Cu₄MgSi [F-43m, cubic]
functional: DFT (r2SCAN)
shear modulus: 57 GPa
Young's modulus: 147 GPa

NbB₃ [P6/mmm, hexagonal]
functional: DFT (r2SCAN)
shear modulus: 196 GPa
Young's modulus: 464 GPa

RuW₅Ti₂ [P4/mmm, tetragonal]
functional: DFT (r2SCAN)
shear modulus: 128 GPa
Young's modulus: 331 GPa

Zr₃Fe₂Be₃O₁₂ [Ia-3d, cubic]
functional: r²SCAN+U
shear modulus: 118 GPa
Young's modulus: 301 GPa

CeLi₂P₂ [P-3m1, trigonal]
functional: DFT (r2SCAN)
shear modulus: 37.4 GPa
Young's modulus: 92 GPa

RhW [Pmma, orthorhombic]
functional: DFT (r2SCAN)
shear modulus: 151 GPa
Young's modulus: 390 GPa

NiLuAs [P6₃/mmc, hexagonal]
functional: DFT (r2SCAN)
shear modulus: 63.3 GPa
Young's modulus: 162 GPa

PaON [F-43m, cubic]
functional: r²SCAN+rVV10
shear modulus: 111 GPa
Young's modulus: 291 GPa